Calculated properties

## *MoO₂(C₂H₅)Br + *H → *MoO₂Br + *C₂H₆ on Mo(110)
RPBE//rev-vdW-DF2 results
remark: this method puts whole depositions too far uphill
reaction energy with each species adsorbed separately: 0.07 eV

## non-crystalline SiO₂ with 4.1 surface OH groups per square nanometer, reaction O-H* + Ru(acac)2(CO)2 → O-Ru(acac)(CO)2* + Hacac (Ru(acac)2(CO)2 = bis(acetylacetonato)dicarbonylruthenium) at a full inhibitor layer of acetic acid (bound by AcOH + OH* → C2H3O2* + H2O; 3.4 per nm²), A = 1.45 nm² per cell
optB88-vdW//r2SCAN+rVV10 results
remark: not checked against measurements; one patch of a glass that a learned potential made; other bonds change too; the slab has a lower form
reaction energy with the products still adsorbed, referenced to the separated reactants: 0.26 eV
energy of the separated products relative to the separated reactants: 0.45 eV